Computed values

With DFT-r2SCAN, we obtain for Be2CdPbSe4 [I-4, No. 82] a computed band-gap energy of 1.12 eV.
Calculations on tantalum disilicide [Fddd, No. 70] (+6.75% shear, axes [100] and [001]) with HISS yield a computed band-gap energy of 0.00 eV. When unstrained TaSi2 (P6222) is measured, the band gap is 0 eV (a metal, no gap).
Calculations on La2O3 [C2/m] with DFT-r2SCAN yield a computed band-gap energy of 4.23 eV. When La2O3 (P-3m1) is measured, the band gap is 5.4 eV.
Calculations on ScAuAg [I4mm, No. 107] (+2% uniaxial deformation along [110], cell otherwise fixed) with DFT-PBEsol yield a computed band-gap energy of 0.00 eV.
Calculations on FrAgF5 [C2/m, No. 12] ((010)-plane biaxial strain: +2%) with DFT-HSE06 yield a computed band-gap energy of 0.00 eV.
With r2SCAN+SOC, we obtain for HfInTe2 [R-3m, No. 166] a computed band-gap energy of 0.00 eV.
With HISS, we obtain for ZrFePt2 [C2/m, No. 12] a computed band-gap energy of 0.00 eV.
With DFT-HSE06, we obtain for B33 NiTi a computed band-gap energy of 0.00 eV. Measurements on NiTi (austenite, Pm-3m) find a band gap of 0 eV (metallic, no gap).
Calculations on Hf2RuNi [P4/mmm] with DFT (LDA) yield a computed band-gap energy of 0.00 eV.
With r2SCAN+SOC, we obtain for NbVMo2 [Fm-3m, No. 225] a computed band-gap energy of 0.00 eV.
Calculations on Pb4CdS3Se2 [R3m] with HSE03+SOC yield a computed band-gap energy of 0.65 eV.
Calculations on KScTe2 [R3m, No. 160] with DFT-HSE06 yield a computed band-gap energy of 1.65 eV.
Calculations on Hf5Se [C2/m] (on the lattice of Hf5Te) with DFT-HSE06 yield a computed band-gap energy of 0.00 eV.
With PBEsol+SOC, we obtain for TaRhAuMn [I-4m2] a computed band-gap energy of 0.00 eV.
Calculations on Zr2PtPdSi2 [P-6m2] with HISS+SOC yield a computed band-gap energy of 0.00 eV.
With DFT-HSE06, we obtain for Ni4TeS3 [Pm, No. 6] (+0.75% [100] uniaxial strain) a computed band-gap energy of 0.00 eV.
Calculations on Ga2NP [Pmc21, No. 26] (at the lattice parameters of Al2NP) with DFT-HSE06 yield a computed band-gap energy of 1.22 eV.
Calculations on SnSi7 [R3, No. 146] ((0001)-plane biaxial strain: +1.5%) with DFT-r2SCAN yield a computed band-gap energy of 0.00 eV.
With DFT-HSE06, we obtain for In3P2As [Pmm2, No. 25] a computed band-gap energy of 1.05 eV.
Calculations on Sc3InN4 [I4/mmm, No. 139] with DFT-HSE06 yield a computed band-gap energy of 1.62 eV.
With DFT-HSE06, we obtain for RbTlCuAuI4 [C2, No. 5] (+1% uniaxial deformation along [100], cell otherwise fixed) a computed band-gap energy of 3.71 eV.
Calculations on LiGaC [F-43m, No. 216] (at the lattice parameters of LiAlC) with DFT-PBEsol yield a computed band-gap energy of 0.93 eV.
With DFT-HSE06, we obtain for Li2LaInO4 [I-42m, No. 121] a computed band-gap energy of 4.70 eV.
With optB86b-vdW, we obtain for Zr2TiAu [P4/mmm, No. 123] ((100)-plane biaxial strain: +0.8%) a computed band-gap energy of 0.00 eV.
With HSE12s+SOC, we obtain for NiAgAl2 [R3m, No. 160] a computed band-gap energy of 0.00 eV.
With HSE12, we obtain for Zn2La2CuAgP4 [Cm] a computed band-gap energy of 0.92 eV.
With DFT-HSE06, we obtain for MgCd3Te4 [Pmm2, No. 25] (+2.4% shear, axes [001] and [010]) a computed band-gap energy of 1.85 eV.
Calculations on GeSi3 [P-6m2] (-2% biaxial strain in the (0001) plane) with GFN1-xTB (tight binding) yield a computed band-gap energy of 0.18 eV.
With r2SCAN+SOC, we obtain for Ti2TaW5 [C2/m, No. 12] a computed band-gap energy of 0.00 eV.
Calculations on Cs2NaAsBr6 [Fm-3m, No. 225] with DD-PBE0 yield a computed band-gap energy of 4.08 eV.
With DFT-HSE06, we obtain for HgP2 [Pna21] (-1.5% uniaxial strain along [001]) a computed band-gap energy of 1.91 eV.
Calculations on CdHgZn2Te4 [P3m1, No. 156] with DFT-HSE06 yield a computed band-gap energy of 1.11 eV.